DFT results

r²SCAN predicts that an O atom (bonded to 2 In and 1 Zn; 3.56 Å from the defect) at an O vacancy holding one H (charge -1; as H on metal; the missing O was bonded to 1 In, 1 Ga and 2 Zn; nearest metals Ga at 1.2 Å, Ga at 1.7 Å, Ga at 2.8 Å, Zn at 3.0 Å and In at 3.3 Å) in a-InGaZnO₄ obtained at a quenching rate of 3 K ps⁻¹ (remark: such values missed their lab check; a learned potential made the glass; it may ionize in a larger cell; metals trap two of the electrons, and in HSE06 such forms are almost never as stable as charge +1) has a ¹⁷O C_Q of 4.49 MHz and an electric field gradient asymmetry parameter of 0.30.